DFT results

[ωB97M-V/SMD//B3LYP-D4 with no outer waters] aqueous conversion of [Hf(C6H5O7)(OH)(H2O)3] (distorted capped trigonal prismatic, singlet, ligand bound by 1 alcohol O and 2 carboxyl O, protonated at carboxyl O) to [Hf(C6H6O7)(OH)2(H2O)] (octahedral, singlet, ligand bound by 1 alcohol OH and 2 carboxyl O, protonated at carboxyl O and coordinated alcohol O), balanced by liquid water; ligand, in any protonation state: citrate (remark: not checked against measurements): ΔG°(25 °C) = 4.7 kJ mol⁻¹
[PBEsol ΔSCF on r²SCAN+rVV10 geometries] bare, unpassivated (001) surface of the C54 polymorph of TiSi₂, F atom (in C4F5; bonded to C; F-C 1.36 Å; one of 4 alike) of reacted octafluorocyclobutane (split into F (on Ti), C4F5 (on Ti) and 2 × F (on Si and Ti)), 0.64 nm⁻² coverage (remark: not checked against measurements; the thin slab distorts; the surface is metastable, as it has a lower form; other products may be lower): ΔEB(F 1s) relative to C-bonded F in C₄F₈ gas with the surface's pre-adsorption work function added = -4.23 eV
[r²SCAN with spin–orbit coupling + Boltzmann transport with a constant mean free path] AuCu3-type YTl₃, r2SCAN-relaxed structure (remark: the same calculation in r2SCAN missed its lab check; the mean Hall coefficient's sign depends on the scattering that is assumed): ordinary low-field Hall coefficient RH at 295 K (negative for electrons) = 1.07 ×10⁻¹⁰ m³/C
[PBEsol ΔSCF on r²SCAN+rVV10 geometries] Al₂O₃(0001) (α phase, hydroxylated, terminal OH: 5.1 nm⁻², bridging OH: 5.1 nm⁻²), surface Al atom (bonded to 4 O; 1.7 Å below the surface's top heavy atom; one of 7 alike): Al 2p3/2 CLS relative to the substrate component = -0.25 eV
[r²SCAN with semicore states] low-density amorphous InGaZnO₄ (5.24 g/cm³), O atom (bonded to 1 Ga and 2 Zn at 1.84 to 2.09 Å), quenched, defect-free, sample ID 1 (remark: such values missed their lab check; a learned potential made the glass): ¹⁷O quadrupole coupling C_Q (eQV_zz/h) = 3.87 MHz
[r2SCAN] alpha-quartz SiO2 in P3221, As on Si's site next to N on O's site, charge 0 (remark: such values missed their lab check): defect-induced change in the 2p binding energy of one silicon atom 3.8 Å from the center of the defect (initial-state model, relative to the perfect crystal) = 0.00 eV, defect-induced change in the 1s binding energy of one oxygen atom 3.9 Å from the center of the defect (initial-state model, relative to the perfect crystal) = -0.05 eV
[binary-encounter-Bethe (BEB) theory on Hartree-Fock orbitals with an ωB97M-V threshold] gaseous SiF3(NMe2), name: (dimethylamino)trifluorosilane (remark: not checked against measurements): total electron ionization cross section at 70 eV = 11.4 Å², total electron ionization cross section at 100 eV = 11.8 Å², total electron ionization cross section at 200 eV = 10.2 Å², total electron ionization cross section at 500 eV = 6.38 Å², total electron ionization cross section at 1000 eV = 3.98 Å²
[HSE06 on r²SCAN geometries] amorphous mixed oxide of indium, gallium and zinc in the atomic proportions 1:3:2, Zn atom (with a share of the trapped electrons; neighbours O at 1.96, 2.05 and 2.07 Å; nearest metal In at 2.67 Å; 2.99 Å from the defect) at interstitial H (charge -1; as a hydroxyl; nearest metals Ga at 2.4 Å, Zn at 2.6 Å, In at 2.9 Å, Zn at 3.0 Å and Zn at 3.0 Å) (remark: such values missed their lab check; a learned potential made the glass; metals trap two of the electrons, and in HSE06 such forms are almost never as stable as charge +1; includes a lasting rearrangement of the glass): nuclear quadrupole coupling constant C_Q of ⁶⁷Zn = -17.9 MHz, η (EFG) = 0.62
[HISS] an O vacancy in amorphous Ga-Zn oxide (Ga:Zn = 1:2), Fermi level at the conduction band minimum, against ½O2 (remark: a learned potential made the glass; not checked against measurements): standard deviation over samples of the minimum E_form plus long-range migration barrier, charge state +2 = 0.22 eV
[rev-vdW-DF2//r²SCAN+rVV10] amorphous Si₃N₄ with 4.3×10¹⁴ cm⁻² NH₂ and 4.3×10¹⁴ cm⁻² NH, reaction [C5H7O2]* + MoO2Br2 → Br* + [C5H7O2]MoO2Br at a full inhibitor layer of acetylacetone (enol) (bound by Hacac + NH2* → C5H7O2* + NH3; 3.4 per nm²), cell footprint 1.16 nm² (remark: not checked against measurements; its edge-sharing tetrahedra may be unusually reactive; one patch of a glass that a learned potential made; the slab has a lower form): energy change of reaction from isolated reactants to adsorbed products = -0.61 eV, reaction energy from the separated reactants to the separated products = 0.14 eV
[PBEsol on r²SCAN geometries] Co atom inserted into amorphous HfO₂, +3 charge state, Fermi level at the middle of the gap, averaged over supercells using the most stable site in each (remark: not checked against measurements; a learned potential made the glass; this method may prefer other sites): E_sol vs. bulk Co = 2.44 eV, solution energy referenced to the isolated Co atom = -3.38 eV
[scalar-relativistic ωB97M-V] isolated Ru⁰–Pb⁰ atom pair, lowest state found, referenced to the free atoms (remark: not checked against measurements; lacks spin-orbit coupling, which matters here): E_int at R = 1.1 Å = 195.3 eV, E_int at R = 1.2 Å = 128.2 eV, E_int at R = 1.3 Å = 84.37 eV, E_int at R = 1.4 Å = 55.07 eV, E_int at R = 1.5 Å = 35.51 eV, E_int at R = 1.6 Å = 22.45 eV